At the r2SCAN+rVV10 level, C6Cl6 (perchlorobenzene) in P-1, triclinic shows a density ρ of 2.19 g/cm^3, a decomposition energy (negative if stable) of 71 meV atom⁻¹ and an atomisation energy per atom of 4.64 eV per atom.